Computed values

## Cs6OS2 (space group P21/c)
r²SCAN+rVV10 results
5p orbital population per Cs atom (occupied states): 5.9
mean energy of the filled cesium 5p states measured from the valence band edge: -8.46 eV
2p orbital population per O atom (occupied states): 5.4
mean energy of the filled oxygen 2p states measured from the valence band edge: -0.45 eV
3p orbital population per S atom (occupied states): 5.4
mean energy of the filled sulfur 3p states measured from the valence band edge: -0.32 eV

## CsRbSb2Se4 (space group C2)
r²SCAN+rVV10 shifted to the HSE06 gap results
refractive index extrapolated to infinite wavelength: 2.44
optical permittivity ε_opt: 5.94
589 nm refractive index: 2.78
optical birefringence (λ → ∞): 0.710
Δn at 589 nm: 1.119
direct absorption edge (α = 1 μm⁻¹): 2.26 eV

## Ti3Nb2In (space group P4/mmm)
r²SCAN results
electric field gradient V_zz at Nb: 4.51 ×10²¹ V/m²
niobium electric field gradient (EFG) asymmetry parameter: 0.00
unsigned quadrupole coupling constant (QCC) of Nb: 34.9 MHz
highest pure quadrupole resonance frequency of niobium: 5.82 MHz
electric field gradient V_zz at In: -8.83 ×10²¹ V/m²
indium electric field gradient (EFG) asymmetry parameter: 0.00

## MgPa2S5 (space group Pbam)
r²SCAN results
nearest-neighbour Mg–S distance: 2.53 Å
nearest-neighbour Pa–S distance: 2.77 Å

## Ti₃Ni₃PdAs₄ (space group Pm)
r²SCAN results
theoretical band-gap energy: 0.00 eV

## Y₃Mg₂Pd₂CuAl (space group Amm2)
r²SCAN results
electric field gradient V_zz at Al: -0.50 ×10²¹ V/m²
aluminum electric field gradient (EFG) asymmetry parameter: 0.74
unsigned quadrupole coupling constant (QCC) of Al: 1.76 MHz
highest pure quadrupole resonance frequency of aluminum: 0.487 MHz

## Cu₆Au₂Al (space group C2/m)
r²SCAN results
electric field gradient V_zz at Al: 0.66 ×10²¹ V/m²
aluminum electric field gradient (EFG) asymmetry parameter: 0.48
unsigned quadrupole coupling constant (QCC) of Al: 2.33 MHz
highest pure quadrupole resonance frequency of aluminum: 0.670 MHz

## BiInSnCl6 (space group P-31c)
r²SCAN+rVV10 results
6s orbital population per Bi atom (occupied states): 2.0
mean energy of the filled bismuth 6s states measured from the valence band edge: -10.29 eV
6p orbital population per Bi atom (occupied states): 1.8
5s orbital population per In atom (occupied states): 1.9
mean energy of the filled indium 5s states measured from the valence band edge: -2.28 eV
5p orbital population per In atom (occupied states): 0.7

## Rb2MnCl4 (space group I4/mmm)
r²SCAN+U+rVV10 results
electron DOS effective mass: 6.6 m_0
300 K effective density of conduction-band states N_C: 4.2e+20 cm^-3
ΔE to next CB (same spin): 0.01 eV
m_h: 5.3 m_0
hole density-of-states effective mass: 4.5 m_0
effective density of states in the valence band at 300 K: 2.4e+20 cm^-3

## Eu3NbO6 (space group P21/c)
r²SCAN results
width of the fully spin-polarized energy window below the VBM: 3.01 eV
opposite-spin conduction band edge above the CBM: 1.00 eV

## K₂PaTe₃ (space group C2/m)
r²SCAN+rVV10 shifted to the HSE06 gap results
refractive index extrapolated to infinite wavelength: 2.23
optical permittivity ε_opt: 4.96
589 nm refractive index: 2.35
optical birefringence (λ → ∞): 0.104
Δn at 589 nm: 0.137
direct absorption edge (α = 1 μm⁻¹): 3.01 eV

## SrMgZn2In2 (space group P-3m1)
r²SCAN results
wavelength of the dip in R(λ): 660 nm
reflectance at the dip minimum: 61 %

## C17H11CoN3O4 (space group Pc)
r²SCAN+rVV10 results
Co atomic magnetic moment μ(Co): 2.53 Bohr magnetons

## Ag₅Au₅Ga₂ (space group C2/m)
r²SCAN results
plasma frequency ω_p: 6.63 eV
Fermi-surface rms average of v_F: 10.6 ×10⁵ m/s
product of electrical resistivity ρ and carrier mean free path λ: 12.2 ×10⁻¹⁶ Ω m²
lowest plasma frequency ω_p: 5.95 eV
maximum plasma frequency: 6.98 eV
electrical resistivity times electron mean free path (ρ·λ) for transport along the best axis: 11.0 ×10⁻¹⁶ Ω m²

## Mg2NiCuGe2 (space group Ibam)
r²SCAN results
mean atomic volume: 16.0 Å^3/atom

## C₁₆H₁₂Br₂CuN₄ (space group P1̄)
r²SCAN+rVV10 results
Bader partial charge averaged over Cu sites: 1.02 e
Bader partial charge averaged over C sites: 0.21 e
Bader partial charge averaged over N sites: -1.10 e
Bader partial charge averaged over H sites: 0.10 e
Bader partial charge averaged over Br sites: -0.64 e